Crystal & System & Functional & Wiberg bond index of the Ge–N bond to the leaving group & IAO charge on the central Ge atom [e] & IAO charge on the leaving N [e] \\
\hline
second intermediate in the aqueous cleavage of the Ge-N bond of GeF3-NH2 (a cluster model of the oxidised surface of a nitride of Ge) by H3PO4 & 3 further explicit waters, etchant at 1 mol/L, associative path; at this point: adduct & ωB97M-V/SMD//B3LYP-D4 & 0.53 & 1.81 & -0.74 \\
fifth transition state in the aqueous cleavage of the Ge-N bond of GeF3-NHGe(OH)3 (a cluster model of the oxidised surface of a nitride of Ge) by H2O2 (keeping its O-O bond) & 3 further explicit waters, etchant at 1 mol/L, associative path; at this point: H transfer & ωB97M-V/SMD//B3LYP-D4 & 0.48 & 1.78 & -0.88 \\
fourth intermediate in the aqueous cleavage of the Ge-N bond of GeF3-NHGe(OH)3 (a cluster model of the oxidised surface of a nitride of Ge) by water & 3 further explicit waters, in pure water, associative path; at this point: adduct & ωB97M-V/SMD//B3LYP-D4 & 0.44 & 1.80 & -0.89 \\